Simulation summary

Calculations on HgS [Pmmn] (on the lattice of HgSe) with PBEsol yield a calculated band gap of 0.15 eV. When unstrained HgS (P3121) is measured, the band gap is 2.0 eV (red form).
With DD-RSH-CAM, we obtain for Ca₄Nb₂O₉ [P6₃/m] a calculated band gap of 7.33 eV.
With HSE06, we obtain for Ta₃N [P6̄m2] a calculated band gap of 0.00 eV.
Calculations on Pb7Sn3 [C2/m] (-1% biaxial strain in the (001) plane) with LDA yield a calculated band gap of 0.00 eV.
Calculations on Sr₃Al₂MoO₉ [P3̄m1] with M08-HX yield a calculated band gap of 5.56 eV.
Calculations on Zr2Pt2S2Te5Se [Cm] with HISS yield a calculated band gap of 0.00 eV.
Calculations on Sr₂Mg₂Au₂SiGe₃ [C2] with r2SCAN yield a calculated band gap of 0.00 eV.
With r2SCAN, we obtain for CsRbGa2O4 [I-4] a calculated band gap of 3.84 eV.
With r2SCAN, we obtain for KRbTe [F4̄3m] a calculated band gap of 2.42 eV.
Calculations on In₂AlAs₃ [P3̄m1] with HSE06 yield a calculated band gap of 0.00 eV.
Calculations on Ta₃Nb₄ [I4/mmm] ((110)-plane biaxial strain: +0.75%) with mBEEF yield a calculated band gap of 0.00 eV.
With HSE06@PBE, we obtain for aurous bromide [I4₁/amd] (fixed AuCl cell) a calculated band gap of 1.77 eV.
With r2SCAN+D3(BJ)-ATM, we obtain for CdAl2Se3Te [P1] a calculated band gap of 2.31 eV.
Calculations on Rb₂CuAuO₄ [Amm2] with PBEsol yield a calculated band gap of 0.58 eV.
Calculations on WTiMo₂Te₈ [Pmm2] (under 0.5 GPa) with HSE03+SOC yield a calculated band gap of 0.00 eV.
Calculations on Cr₃WSb₈ [P422] ((110)-plane biaxial strain: -3.6%) with optB88-vdW yield a calculated band gap of 0.00 eV.
Calculations on Ca2Bi2O7 [C2/m] with PBEsol yield a calculated band gap of 0.98 eV.
With HSE06, we obtain for Cs₂AlCl₅ [P4/mmm] a calculated band gap of 5.29 eV.
With r2SCAN, we obtain for LuZrTi₂P₂ [I4mm] ((001)-plane biaxial strain: +1.5%) a calculated band gap of 0.00 eV.
Calculations on TeOF2 [P1] with HSE06+D3(BJ) yield a calculated band gap of 4.74 eV.
With MS-B86bl, we obtain for CV₂ [P3̄m1] (+1.2% [112̄0] uniaxial strain) a calculated band gap of 0.00 eV. In the lab, unstrained VC0.5 (alloy, orthorhombic, Pbcn) shows a band gap of 0 eV (a metal, no gap).
Calculations on Ga2O3 [Ia-3] with OFR2 yield a calculated band gap of 2.53 eV. When Ga2O3 (C2/m) is measured, the band gap is 4.85 eV (300 K).
With PBE0-1/3+SOC, we obtain for CsAuF6 [R-3m] (+1% biaxial strain in the (0001) plane) a calculated band gap of 6.46 eV.
Calculations on Cs2SrMgI2Br4 [I4/mmm] (on the lattice of Cs2CaMgI2Br4) with HSE06 yield a calculated band gap of 5.03 eV.
Calculations on BaCaNi [P21/m] (+2% uniaxial strain along [100], other dimensions held) with PBEsol+DMFT yield a calculated band gap of 0.00 eV.
Calculations on FrPtF₆ [R3̄m] ((0001)-plane biaxial strain: +2%) with SCAN yield a calculated band gap of 0.00 eV.
With r2SCAN-L, we obtain for Cu3Au-type TiIr₃ a calculated band gap of 0.00 eV.
Calculations on CsRbCaH₄ [I4mm] with PBEsol yield a calculated band gap of 2.89 eV.
Calculations on VNb₅ [Cmmm] (under 7.5 GPa) with HISS (remark: doubtful: it relaxed to a cell whose proportions differ from the given one's by over 8%) yield a calculated band gap of 0.00 eV.
Calculations on ScMg₂Sb [P4/mmm] with HSE06 yield a calculated band gap of 0.00 eV.
Calculations on CoRhPt₄Al₆ [I4/mmm] with PBEsol yield a calculated band gap of 0.00 eV.
With HSE06, we obtain for Ge₃S₅Se [Cm] ((001)-plane biaxial strain: +1%) a calculated band gap of 0.97 eV.